DFT results

* MgCr6Al2GaAs3 (space group P-6m2), +0.5% biaxial strain in the (0001) plane: DFT (PBE) average DOS within approximately ±0.4 eV of the Fermi level 0.731 states/eV per atom, E_strain 0.745 meV per atom, direction-averaged in-plane stress σ_ip (positive for tension) 1.752 GPa
* CSi3 (space group R3): GFN1-xTB (tight binding) volume 15.9 Å³ per atom
* Cu2PdH2 (space group I4/mmm): rSCAN average DOS within approximately ±0.2 eV of the Fermi level 0.212 states/eV per atom
* AlB2P3 (space group Cmcm), under 2 GPa: rev-vdW-DF2 maximum distance from B to its first-shell neighbors 1.906 Å, ΔV/V_0 -6.368 %